Simulation summary

According to r²SCAN, a Ga atom (bonded to 4 O; 3.27 Å from the defect) at an O vacancy holding two H (charge 0; as two H on metals; the missing O was bonded to 2 In and 1 Zn; nearest metals In at 2.0 Å, Zn at 2.1 Å, In at 2.1 Å, Zn at 3.6 Å and Zn at 3.6 Å) in low-density a-InGaZnO4 model with ρ = 5.53 g·cm⁻³ (remark: not checked against measurements; a learned potential made the glass; with the core hole its sign may differ) has an initial-state Ga 1s core-level shift (CLS) from the mean Ga binding energy in the defect-free film of -0.02 eV and a defect-induced initial-state shift in the Ga 1s binding energy of the same atom of -0.24 eV.
At the transition-state theory on r²SCAN+rVV10 level, the reaction O-[C4H12NSi]* + HfCp(OMe)3 → O-Hf(C5H5)(OMe)2* + [C4H12NSi]OMe (HfCp(OMe)3 = (cyclopentadienyl)trimethoxohafnium) at a full inhibitor layer of bis(dimethylamino)dimethylsilane (bound by SiMe2(NMe2)2 + H* → SiC4H12N* + C2H7N; 2.1 per nm²) on amorphous SiO2 with 4.1 OH/nm² (1.45 nm² slab cell, gas phase at 10 Pa) (remark: not checked against measurements; an unconfirmed saddle; one patch of a glass that a learned potential made; the separated products may be too high; the slab has a lower form; with estimated vibrations) shows a log10 of net reaction events per site per second at 150 °C, disregarding competing reactions of -16.4, a log10 of net reaction events per site per second at 250 °C, disregarding competing reactions of -14.4 and a log10 of net reaction events per site per second at 350 °C, disregarding competing reactions of -13.1.
According to HSE06, Br on O's site in HfO2 (P42/nmc) (remark: this charge state isn't settled) has a nearest-neighbour distance d_NN of Br (neighbour: O), charge +3 of 1.82 Å, a displacement of Br from the lattice site in charge state +3 of 0.35 Å, a nearest-neighbour distance d_NN of Br (neighbour: Hf), charge +1 of 2.49 Å, a displacement of Br from the lattice site in charge state +1 of 0.43 Å, a nearest-neighbour distance d_NN of Br (neighbour: Hf), charge -1 of 2.53 Å and a displacement of Br from the lattice site in charge state -1 of 0.41 Å.
At the harmonic transition-state theory on optB88-vdW//rev-vdW-DF2 level, the reaction O2* → 2 O* on Ru(0001) precovered with 1.3 dmbd per nm² (1.59 nm² cell, dmbd: 2,3-dimethylbutadiene) (remark: the same calculation in rev-vdW-DF2 missed its lab check on clean surfaces' barriers) shows a base-10 logarithm of the per-site reverse rate constant in s⁻¹ at 300 °C and unit coverages of -20.2.